Compound; Space group; Case; Functional; DMFT fractional weight of one magnetic ion species in the states at the poorer gap edge [%]
rhombohedral V10Si3O16; R-3m; double counting: following, bands: r2scan, kelvin: 600; r2SCAN+DMFT at 600 K; 92
triclinic TiLa3O6; P-1; double counting: following, bands: pbesol, kelvin: 600; PBEsol+DMFT at 600 K; 57
Ti2Si2O7; C2/m; double counting: following, bands: pbesol, kelvin: 600; PBEsol+DMFT at 600 K; 91
monoclinic NiB2O4; C2/c; -; r2SCAN+DMFT at 600 K; 57
NiAlO2; C222; double counting: following, bands: r2scan, kelvin: 600; r2SCAN+DMFT at 600 K; 0.00
NaVO2; R-3m; double counting: following, bands: pbesol, kelvin: 600; PBEsol+DMFT at 600 K; 86